Task: estimate the rev-vdW-DF2//r2SCAN+rVV10 result for the reaction H(surface) + 1/2 Cl2(g) → Cl(surface) + 1/2 H2(g) on Si0.5Ge0.5(100)-(2×1) surface with one H on each dimer atom, after Cl has replaced 4.9 H per nm² (1.23 nm² surface cell) (remark: r2SCAN+rVV10 missed its lab check on metals; one random arrangement of the alloy).
Answer: mean reaction energy (from zero up to this coverage) -1.64 eV

Task: estimate the HSE06 on r2SCAN geometries result for a Zn atom (bonded to 4 O; 2.93 Å from the defect) at an O vacancy (charge +2; the missing O was bonded to 3 Ga; nearest metals Ga at 2.3 Å, Ga at 2.6 Å, Ga at 2.8 Å, Ga at 2.8 Å and Zn at 2.9 Å) in amorphous oxide with a metal composition of In:Ga:Zn = 1:3:2 (remark: such values missed their lab check; a learned potential made the glass).
Answer: quadrupole coupling C_Q of ⁶⁷Zn 28.4 MHz

Q: What does r2SCAN+rVV10 give for tungsten cluster (5 atoms) on SiO2 (α-cristobalite, (101) surface, 4.9 Si-CH3 per nm²) (lowest in energy among the heaped or upright isomers)?
A: The shortest W-W distance within the cluster is 2.29 Å, the shortest distance to a surface O atom is 2.28 Å, the net Bader charge on the cluster is 0.22 e, the net Hirshfeld spin moment on the cluster is 1.8 μB and the adhesion energy against the free cluster frozen in this shape (positive if bound) is 1.64 eV.

Q: What does ωB97M-V//ωB97X-D3(BJ) give for the gas-phase dissociation RhMe(CO)4⁻ → Rh(CO)4 + CH3⁻ (remark: not checked against measurements; the ion is at best metastable)?
A: The dissociation energy at 0 K is 2.45 eV.

Task: estimate the PBEsol result for the fcc Cu(111) / 1 atomic plane of hcp Ru(0001) / fcc Cu(111) junction (listed from the bottom up, coherent, strained by up to 6.5%, close-packed rows parallel, the two leads aligned) (remark: the same calculation in r2SCAN missed its lab check; an idealized interface).
Answer: work of adhesion (between the Ru and the upper Cu) 3.93 J/m²

Task: estimate the CCSD(T)//PBE0-D3(BJ) result for the gas-phase reaction Zn(C2H5)Br → ZnHBr + C2H4 (remark: not checked against measurements).
Answer: reaction enthalpy at 298 K 114.0 kJ/mol

Q: What does r2SCAN+rVV10 give for the reaction Hf-N + H2O → Hf-OH + H-N of one molecule with one Hf-N bond in Hf2Si2O5N2 glass (at one 2.08 Å bond picked for a low transition state and for a low product, with the attacked Hf bonded to 3 N and 2 O, and the leaving N to 1 Si and 2 Hf at angles of 97° and 117° to the bond) (remark: barely checked against measurements; a learned potential made the glass; other bonds change too; probably about 0.2 eV too low, to judge by coupled cluster on molecules; the search is unsure in glasses with a metal; the attacked bond doesn't fully break)?
A: The transition-state energy (relative to the free gas and the empty glass) is -0.72 eV.

Task: estimate the scalar-relativistic r2SCAN result for an isolated neutral K–Ga atom pair (putative electronic ground state).
Answer: highest occupied orbital energy (0.5 Å apart) -3.53 eV, highest occupied orbital energy (0.6 Å apart) -3.60 eV, highest occupied orbital energy (0.7 Å apart) -3.39 eV, highest occupied orbital energy (0.8 Å apart) -3.37 eV, highest occupied orbital energy (0.9 Å apart) -3.37 eV and highest occupied orbital energy (1 Å apart) -3.36 eV

Task: estimate the ωB97M(2)//PBE0-D3(BJ) result for the gas-phase reaction [BCl2(NEtMe)]2 → 2 BCl2(NEtMe) (remark: not checked against measurements).
Answer: dissociation enthalpy at 298 K 66.3 kJ/mol

Q: What does HSE06 give for N substituting for S in an isolated 2H-WS2 monolayer biaxially stretched by 4%?
A: The most stable charge with Fermi level in mid gap is 0.00 e, the highest stable charge is 0.00 e and the lowest stable charge is -1 e.

Task: estimate the PBE0-D3(BJ)//ωB97X-D3(BJ) result for the gas-phase ion-pair formation e⁻ + SiH2F(NsBu2) → SiHF(NsBu2)⁺ + H⁻ + e⁻ (remark: not checked against measurements).
Answer: thermochemical threshold energy at 0 K 9.36 eV

Q: What does r2SCAN+rVV10 give for a Si atom (in C3H9Si; bonded to 3 C, and to O of the surface) of the adsorbed product of the step O-H* + SiMe3(NMe2) → O-SiMe3* + HNMe2 on O-terminated TiN(111) (1 ML of O on the sites of the next N layer, with H on one third of the O atoms) (adsorbed at an areal density of 1.08/nm²) (remark: an idealized termination; the product may have lower forms)?
A: The bond length Si-C is 1.86 Å, the bond length Si-O (to the surface) is 1.72 Å and the height above the adsorbate-free surface's top heavy atom is 1.8 Å.

Task: estimate the CCSD(T)//ωB97X-D3(BJ) result for the gas-phase dissociative ionization e⁻ + PEt → P⁺ + C2H5 + 2 e⁻ (remark: not checked against measurements).
Answer: thermochemical threshold energy at 0 K 13.00 eV

Task: estimate the ωB97M-V//ωB97X-D3(BJ) result for gaseous Sr(allyl) (name: (allyl)strontium).
Answer: change in the cation's energy on relaxing from the neutral's geometry -0.07 eV and change in the anion's energy on relaxing from the neutral's geometry -0.08 eV

Task: estimate the HSE06 on r2SCAN geometries result for a Zn atom (bonded to 4 O at 1.87 to 2.04 Å) in melt-quenched amorphous InGaZnO4 (quench rate 3 K/ps) (sample 3, generated by quenching, no defect introduced) (remark: such values missed their lab check; a learned potential made the glass).
Answer: quadrupole coupling C_Q of ⁶⁷Zn -27.3 MHz

Task: estimate the RPBE//rev-vdW-DF2 result for HMe-amd adsorbed on Al/Ir-terminated IrAl(110) (HMe-amd: N,N'-dimethylacetamidine) (remark: the same calculation in rev-vdW-DF2 missed its lab check).
Answer: adsorption energy (negative if bound) -0.07 eV and formation energy (against CH4(g), NH3(g) and H2(g)) 5.25 eV

Task: estimate the rev-vdW-DF2 result for the transition state for diffusion of O into the Al-terminated γ-TiAl(110) surface (indices of the four-atom cell, 1.5 O atoms/nm², between its most stable site up to 2.15 Å deep and that 2.15 to 5 Å deep).
Answer: largest displacement of a host atom 0.17 Å and strain energy of the host lattice 0.36 eV

Q: What does r2SCAN-D4//ωB97X-D3(BJ) give for the gas-phase dissociative ionization e⁻ + Nb(NtBu)(OH)2 → Nb(NtBu)(OH)⁺ + OH + 2 e⁻ (remark: not checked against measurements)?
A: The thermochemical threshold energy at 0 K is 11.50 eV.

Task: estimate the r2SCAN-D4//ωB97X-D3(BJ) result for gaseous AlF (name: aluminium monofluoride) (remark: this method's mean absolute error is over its lab check's limit).
Answer: vertical ionization energy 9.47 eV

Task: estimate the r2SCAN+rVV10 result for a gain peak (mostly the C-C stretch of CH bonded to two C and Ru; the lower in wavenumber of 2 such) in the infrared difference spectrum (after less before, reacting groups only, field normal to the surface, 20 cm-1 line width) of the step Si-H* + RuCp2 → Si-Ru(C5H5)* + CpH on Si(100)-(2×1), with one H on each dimer atom (1.2 nm² cell) (remark: not checked against measurements; this method's intensities are noisy on Si and Ge, and weak ones by twofold or more; the product may have lower forms).
Answer: infrared intensity gained (per cell, as that of one line of the same height) 2.6 km/mol

Task: estimate the r2SCAN-D4//ωB97X-D3(BJ) result for the gas-phase dissociation ScH(vinyl)2 → ScH(vinyl) + C2H3 (remark: not checked against measurements).
Answer: bond dissociation energy at 0 K 3.44 eV

Q: What does ωB97M-V/SMD//B3LYP-D4 give for Ge-Ge scission by HF2⁻(aq) (Ge model cluster: Ge(GeH3)2F-GeH3) (associative pathway, 3 additional explicit waters, etchant concentration 1 mol/L) (remark: this method missed its lab check; the change with temperature is unreliable; ωB97M-V's barriers for Ge and SiGe are far above those from measured etch rates)?
A: The Gibbs energy barrier at 80 °C (largest rise from the reactants or any minimum reached first) is 133.3 kJ/mol and the log10 of the Eyring rate per bond in s⁻¹ (80 °C, 1 mol/L of etchant) is -6.9.

Q: What does PBEsol + Landauer transport give for Sc at the [0001]-tilt Σ7 (21-30) symmetric grain boundary in hcp Ru (substitutional solute on the Ru site, 1.64 atoms nm⁻²) (remark: the same calculation in r2SCAN missed its lab check on pure metals' clean boundaries; may not be converged)?
A: The specific resistance added to the clean boundary's is 0.138 fΩ m², the specific resistance is 0.718 fΩ m², the mean electron reflection probability is 51.2 % and the Landauer conductance per area is 0.7128 ×10¹⁵ S/m².

Q: What does ωB97X-D3(BJ) give for gaseous CF3CHFCHF2⁻ (doublet, much stretched, anion of: 1,1,1,2,3,3-hexafluoropropane)?
A: The least positive Hirshfeld charge on one F atom is -0.51 e, the most positive Hirshfeld charge on one F atom is -0.10 e, the lowest Hirshfeld spin population on one F atom is 0.00 and the highest Hirshfeld spin population on one F atom is 0.25.

Q: What does HSE06-D3(BJ)//r2SCAN+rVV10 give for the reaction O-H* + HfCp2Me2 → O-Hf(C5H5)Me2* + CpH (HfCp2Me2 = bis(cyclopentadienyl)dimethylhafnium) on amorphous MoO3 slab with a surface OH density of 4.1 per nm², modeling the native oxide on molybdenum (1.46 nm² supercell) (remark: not checked against measurements; one patch of a glass that a learned potential made)?
A: The reaction energy (from the separated reactants to the separated products) is -0.70 eV.

Task: estimate the harmonic transition-state theory on rev-vdW-DF2 result for Al(C2H5)2Cl* → Al(C2H5)Cl* + C2H5* on Al/Co-terminated CoAl(110) (remark: this method missed its lab check on barriers).
Answer: log10 of the forward rate constant in s⁻¹ (200 °C) 11.9, log10 of the forward rate constant in s⁻¹ (300 °C) 12.0, log10 of the forward rate constant in s⁻¹ (400 °C) 12.0, log10 of the backward rate constant in s⁻¹ (300 °C, per site at unit coverages) 7.2 and log10 of the reaction probability per collision from the gas (300 °C) 0.0

Task: estimate the transition-state theory on rev-vdW-DF2//r2SCAN+rVV10 (no better than guessing on published processes) result for the initial uptake of tricarbonyl(trimethylenemethane)ruthenium after the inhibitor butylamine (100 Pa; a layer with a one-molecule gap in each cell wherever it stays) on pristine TiN(100) against an amorphous SiO2 surface carrying 4.1 OH groups per nm² (precursor pressure at the surface 10 Pa) (remark: this method missed its lab check on sticking probabilities; first steps on ideal surfaces, not a film's selectivity; one patch of a glass that a learned potential made; the reference surface relaxed to a lower form; the slab has a lower form; this approach missed its lab check on selectivity; uptake on TiN(100) is rough).
Answer: log10 of the uptake rate on TiN(100) over that on SiO2 (150 °C) -21.6

Task: estimate the r2SCAN result for an O atom (bonded to 2 In, 1 Ga and 1 Zn; to 1 In, 1 Ga and 1 Zn without the defect; 2.61 Å from the defect) at an O vacancy holding two H (charge 0; as two H on metals; the missing O was bonded to 3 In and 1 Zn; nearest metals Zn at 2.1 Å, In at 2.2 Å, In at 2.3 Å, In at 2.5 Å and Zn at 3.1 Å) in amorphous oxide with a metal composition of In:Ga:Zn = 4:2:3 (remark: such values missed their lab check; a learned potential made the glass).
Answer: quadrupole coupling C_Q of ¹⁷O 2.13 MHz and field-gradient asymmetry η 0.85

Q: What does r2SCAN+rVV10 give for the reaction Si-C + HCl → Si-Cl + H-C of one molecule with one Si-C bond in a-SiCN:H with 39 at.% H (modeled as Si36N22C28H54) (at one 1.92 Å Si–C linkage selected for a low-energy saddle point, target Si bonded to 2 N and 2 C, leaving C to 1 H and 3 Si, with Si–C–X angles of 93°, 102° and 146°) (remark: the glass is a bond-switching model; the highest of 2 saddles; rough, as the saddle's unstable mode wasn't resolved)?
A: The zero-point correction to the transition-state energy (relative to the free gas and the empty glass) is 0.07 eV.

Q: What does PBEsol give for the Σ3 (110)/(114)[1-10] asymmetric tilt GB in B1-TiC (remark: not checked against measurements; may depend on the cell's size)?
A: The grain boundary energy is 1.778 J/m².

Q: What does r2SCAN give for Cu on a grain-boundary Al site in L12 Al3Sc (Σ11 symmetric tilt, plane (113), axis [1-10]) (on the most open Al site of the GB, 1 solute/1.11 nm²) (remark: not checked against measurements)?
A: The segregation energy from a substitutional site in bulk Al3Sc (negative if bound) is 0.12 eV.

Task: estimate the r2SCAN+rVV10 result for the reaction O-H* + AlEt3 → O-AlEt2* + C2H6 (first ligand exchange) on hydroxylated monoclinic ZrO2(001) with 7.5×10¹⁴ cm⁻² bridging OH groups (1.07 nm² surface cell).
Answer: H-C distance at the transition state (a bond that the reaction forms) 1.38 Å, Al-O distance at the transition state (a bond that the reaction forms) 1.81 Å, O-H distance at the transition state (a bond that the reaction breaks) 1.24 Å, Al-C distance at the transition state (a bond that the reaction breaks) 2.17 Å and lower bound on the transition state's imaginary frequency 1006 cm-1